DFT results

| Compound | System | Theory | Remark | C_Q (e²qQ/h) of ¹⁷O [MHz] | EFG asymmetry parameter η |
|---|---|---|---|---|---|
| low-density amorphous InGaZnO4 (5.53 g/cm³) | O atom (neighbours Ga at 1.87 Å (which has 4 O), Zn at 2.01 Å (4 O), In at 2.20 Å (5 O); 3.89 Å from the defect) at an O vacancy holding one H (charge -1; as H on metal; the missing O was bonded to 3 In and 1 Ga; nearest metals Ga at 2.0 Å, In at 2.2 Å, In at 2.3 Å, In at 2.7 Å and In at 3.0 Å) | r²SCAN | such values missed their lab check; a learned potential made the glass; metals trap two of the electrons, and in HSE06 such forms are almost never as stable as charge +1 | 3.92 | 0.15 |